{"compound": "SrScS2", "space_group": "R-3m", "method": "r2SCAN", "average volume per atom [Å³ per atom]": 21.8}
{"compound": "YInS3", "space_group": "R3m", "method": "r2SCAN+rVV10", "ΔEf [eV/atom]": -1.54}
{"compound": "NaLaSe2", "space_group": "R-3m", "system": "temperature: 300", "method": "Boltzmann equation in PET-MAD, on a structure that the potential relaxed and DFT didn't", "average phonon thermal conductivity at 300 K from Boltzmann transport with an ML potential [W/(m·K)]": 2.80, "maximum directional lattice thermal conductivity κ_lat at T = 300 K (BTE with MLIP force constants) [W/(m·K)]": 3.59, "MLIP-BTE phonon thermal conductivity at 300 K, minimised over all directions [W/(m·K)]": 1.23, "highest-to-lowest directional ratio of lattice thermal conductivity κl at 300 K obtained by solving the BTE with a machine learning potential (MLP)": 2.92, "κL,avg (300 K, isotopically pure, BTE, MLIP) [W/(m·K)]": 2.84, "mean frequency-normalised phonon linewidth at 300 K from MLIP-based Boltzmann transport [%]": 2.2}
{"compound": "pyrochlore sodium antimonate", "method": "Slack's formula on r2SCAN's elastic constants", "Slack-model lattice thermal conductivity κL at 300 K [W/(m·K)]": 12.9}